Simulation summary

MgNi2O3 (Immm, #71) was studied in PBEsol, where its formation energy equals -1.33 eV atom⁻¹.
GaAlPAs (Pmm2, #25) was studied in WC, where its calculated E_g equals 1.16 eV.
Within r2SCAN, NaTaO2 (P6_3/mmc, #194) is found to have a directionally averaged hole effective mass (harmonic mean) of 0.661 mₑ.
CaMg2CrSe4 (Fmmm, #69) was studied in r2SCAN (remark: not the ground state), where its formation energy equals -1.41 eV atom⁻¹.
chalcopyrite AgInS2 (I-42d, #122) (+2.25% (001) biaxial strain, out-of-plane dimension fixed) was studied in r2SCAN, where its energy difference ΔE with respect to the unstrained lattice equals 8.883 meV/atom and its average of the two in-plane principal stresses (tension taken as positive) equals 2.503 GPa.
Within PET-OMAD-S+D3(BJ) (machine-learned potential), Ag2HgGeSSe3 (Cm, #8) is found to have a softest optical mode frequency at q = 0 (negative if unstable) of 21.69 cm-1.
Within HSE06, Co2PtPd (P4/mmm, #123) (under uniaxial strain of -1% in the [001] direction) is found to have a calculated E_g of 0.00 eV.
Within r2SCAN, V10FeCo (I4/mmm, #139) (using the Nb10FeCo cell parameters) (remark: doubtful) is found to have a mean nearest-neighbour distance of 2.791 Å and a mean first-shell distance ⟨R⟩ for the V site of 2.966 Å.
In4As3 (R-3m, #166) (at a pressure of 4 GPa) was studied in PBEsol, where its atomic volume equals 22.4 A^3/atom.
MnCdNi2 (I4/mmm) (on the lattice of MnCdAl2) was studied in PBEsol, where its total magnetic moment per atom equals 0.00 Bohr magnetons per atom.
Within CHGNet 0.3.0 (machine-learned potential), Cu3AsS2Se2 (Fmm2, #42) (ε_biax = +1.6% in the (100) plane) is found to have an atomic volume of 20.2 A^3/atom.
Hg2Mg2S3Te (Cm, #8) was studied in PBEsol, where its median optical transition energy equals 3.685 eV.